With optB86b-vdW, we obtain for Nb8Ru3Zn (P4/mmm) (remark: doubtful: it includes the strain energy of another functional's geometry) a formation energy from the elements of -0.09 eV atom⁻¹.

Calculations on Ba5Sr3Ca2Zn2 (I4mm) (I4mm order with 29% unlike pairs) with PET-OMat-S (machine-learned potential) yield a formation energy from the elements of -0.05 eV atom⁻¹.

With PET-MAD-S 1.6+D3(BJ) (machine-learned potential), we obtain for α-Cs₂CdI₄ a formation energy from the elements of -1.58 eV atom⁻¹.

Calculations on Sr₃Ga₂As₄ (strontium gallium arsenide) (C2/m, No. 12) with BEEF-vdW (remark: doubtful: it includes the strain energy of another functional's geometry) yield a formation energy from the elements of -0.83 eV atom⁻¹.